| compound | symmetry | system | functional | result | measured |
|---|---|---|---|---|---|
| Ca6MgZrIr | P4/nmm | - | r2SCAN meta-GGA | volume 35.3 Å³/atom | - |
| Ga₄Si₃P₃N₁₃ | P4̄3n | - | r2SCAN meta-GGA | formation energy -0.79 eV/atom | - |
| CdMnVO5 | Pbam | - | r2SCAN meta-GGA | volume 11.3 Å³/atom | - |
| galena (PbS) | - | - | HSE06+D3 | calculated band gap 0.64 eV | band gap = 0.41 eV (cubic, 298 K) |
| SrNi2Ge | R-3m | (10-14) surface, no spin | r2SCAN meta-GGA | work function 3.39 eV | - |
| InTa₂O₄F₃ | P4mm | - | r2SCAN meta-GGA | density 6.24 g/cm³; energy above competing phases 113 meV/atom; cohesive energy 6.12 eV/atom | - |
| CoNiP4 | P2/m | - | r2SCAN meta-GGA | net magnetic moment 0.00 μB/atom | - |
| Cs₂CaTe₂ | Cmc2₁ | - | HSE06 hybrid DFT | calculated band gap 3.02 eV | - |